crystal, system, theory, valence band maximum below the vacuum level [eV]
HgAsP, "(11-20)-oriented film, about 9 Å thick, orientation given in the ordered crystal's axes, with bismuth in place of the outermost phosphorus", r²SCAN, 4.10